Computed values

Ba2InTaO6 in P4/mmm
functional: PET-OMAD-S (machine-learned potential)
volume: 14 Å³ per atom

In4Ga3Sb7 in R3m, R3m order with 29% unlike pairs
functional: PET-OMAD-S (machine-learned potential)
volume: 32 Å³ per atom

HfSiC2 in R3m
functional: GLLB-SC
remark: doubtful
mean electron effective mass: 0.55 electron masses

cubic zirconium(III) nitride, biaxially strained by +1.5% in the (110) plane
functional: SevenNet-l3i5 (machine-learned potential)
remark: without LO-TO splitting
highest zone-center phonon frequency: 442 cm⁻¹

AlInPAs in R3m, biaxially strained by -2% in the (10-10) plane
functional: DFT-LDA
theoretical smallest direct gap: 0.867 eV

MoSSe in P-3m1
functional: SCAN
remark: doubtful: it includes the strain energy of another functional's geometry
energy relative to the P3m1 order: 2.183 meV/atom

TiNb2HfO8 in Cmm2, biaxially strained by +1.5% in the (010) plane
functional: DFT (PBEsol)
lattice constant a: 6.832 Å
lattice constant b: 6.696 Å
lattice constant c: 6.218 Å
density: 6.306 g/cm³
mean distance to the nearest neighbour: 2.025 Å
shortest distance from Nb to its first shell of neighbours: 2.003 Å

TaNbS2Se2 in P3m1
functional: r²SCAN+D3(BJ)-ATM
density of states within about 0.2 eV of the Fermi level: 0.820 states/eV per atom

RuSnSe4 in Cmmm
functional: r2SCAN meta-GGA
density of states within about 0.4 eV of the Fermi level: 0.800 states/eV per atom

lithium nitride hydride in I4_1/a, biaxially strained by -1% in the (100) plane
functional: PBE0@PBE
theoretical smallest direct gap: 4.115 eV

ordered In0.5Ga0.5Bi in P-4m2, using the InGaSb2 cell parameters
functional: r2SCAN meta-GGA
remark: doubtful
density of states within about 0.2 eV of the Fermi level: 0.037 states/eV per atom

zinc-blende cadmium(II) telluride, biaxially strained by +0.5% in the (110) plane
functional: DFT (PBE)
lowest optical phonon at the zone centre (negative if imaginary): 133.7 cm⁻¹

SnHf3O8 in P-4m2
functional: PBE0
theoretical band gap: 4.6 eV

LiPF6 in R-3
functional: HSE06@PBE
theoretical smallest direct gap: 10.44 eV

ZrPdPb2 in P4/nmm
functional: LAK
density of states within about 0.2 eV of the Fermi level: 0.431 states/eV per atom

ordered Zr0.75Ti0.25O2 in P-4m2, pressurized to 2.5 GPa
functional: DFT (PBEsol)
change in volume: -1.312 %

La2ScAlO6 in P4/mmm
functional: CHGNet 0.3.0 (machine-learned potential)
elastic constant C44: 61.91 GPa
Poisson's ratio (Hill average): 0.321
longitudinal speed of sound in a polycrystal: 6.844 km/s
transverse speed of sound in a polycrystal: 3.513 km/s
elastic Debye temperature: 507.8 K

ordered Sn0.5Ge0.5S in Pmn2_1
functional: r²SCAN+rVV10
volume: 23 Å³ per atom

ordered Hf0.5Zr0.5Si2 in F222
functional: DFT (PBE)
volume: 16 Å³ per atom

Al2NP in R3m
functional: DFT (PBEsol)
elastic constant C44: 48.33 GPa

InBP2 in R3m
functional: DFT (PBE)
formation energy: 0.2 eV per atom

niobium(IV) oxide in C2/m, +2.4% biaxial strain parallel to (100), zero out-of-plane strain
functional: r2SCAN meta-GGA
energy relative to the unstrained cell: 16.77 meV/atom
mean in-plane stress, positive in tension: 8.278 GPa

TiCsBr3 in P6_3/mmc, biaxially strained by +2% in the (0001) plane
functional: DFT (PBEsol)
remark: doubtful: the k-mesh, or the interpolation on it, may be too coarse
largest spin moment on one atom: 1.048 μB

Mn6Fe3GeSi2 in P-3m1, biaxially strained by -2.25% in the (0001) plane
functional: DFT (PBEsol)
strain normal to the (0001) plane: 1.385 %